## Ge at the Ru/TiN coincidence phase boundary, (0001) plane of Ru against the Ti-terminated (111) plane of TiN, one impurity atom per 1.01 nm², near-coincidence match of 16:13 surface cells, in-plane rotation 13.9°, misfit accommodated by straining TiN 0.3% and 0.3%
r2SCAN meta-GGA results
remark: not checked against measurements; an idealized interface, with no sites tried inside the TiN; the conductor would break within itself first
free-surface segregation energy of a solute from a substitutional site in bulk Ru to the TiN fracture surface (negative if bound): -1.05 eV

## F at the coincidence interface of Ru(0001) with two sheets of graphene, one solute atom per 0.82 nm², matched at 13:16 surface cells, rotated by 13.9°, graphene strained by -1% and -1%
r2SCAN+rVV10 results
remark: not checked against measurements; an idealized interface, with no sites tried inside the graphene
free-surface segregation energy from a substitutional site in bulk Ru (negative if bound) (solute on the graphene fracture surface): -2.60 eV

## Al at the Ru/Ti coincidence interface (Ru(0001) ∥ Ti(0001)), interfacial solute density of one atom per 1.01 nm², 16:13 surface cells in coincidence at 13.9°, titanium layer strained by 2.2% and 2.2%
r2SCAN meta-GGA results
remark: not checked against measurements; an idealized interface, with no sites tried inside the Ti; the conductor would break within itself first
solute free-surface segregation energy, Ru fracture surface vs bulk Ru substitutional site (negative if favourable): -1.08 eV